DFT results

## gaseous InC4H12Sb in the saturated vapor over solid In3(C2H6Sb)3(Me)6 (C2H6Sb has SMILES [CH3][Sb-][CH3]), crystal of discrete molecules packed in P21/c, 4 f.u. in the primitive cell
rev-vdW-DF2 results
remark: this method missed its lab check on differences between like compounds; melting and decomposition are ignored; this method overstates metal-organics' vapor pressures, on average over tenfold; a very soft mode may overstate the entropy and pressure; this functional's sublimation energies depend on the pseudopotentials
mole fraction (at the temperature where the vapor pressure is 1 Torr): 0.0038